Simulation summary

[DFT (r2SCAN)] Y2Pt(100) slab in Pnma, Y termination above Y: work function = 2.8 eV